First-principles data

r2SCAN gives HfTaNbWSi2 (Cm) a calculated band-gap energy of 0.00 eV. HSE06 gives Ag2CuPS4 (I-4) a calculated largest gap near EF of 2.406 eV and a calculated energy separation between the highest filled and lowest empty states of 2.406 eV. r2SCAN predicts that Mn substituting for vanadium (site 1 of 2) in V2NbMoTe8 (Pmm2) (1 out of 4) has a N(E) within ~0.4 eV of EF of 0.441 states/eV per atom, a spin polarisation in the vicinity of the Fermi level of 23.67 %, a total spin moment ms of the cell of 7.041 Bohr magnetons and a maximum spin magnetic moment on a single atom of 3.547 Bohr magnetons. r2SCAN gives a (100) film of SrPdZnSn2 (thickness t ≈ 9 Å (ordered-cell indices), Au substitution at the outermost Pd sites) a calculated band-gap energy of 0.00 eV.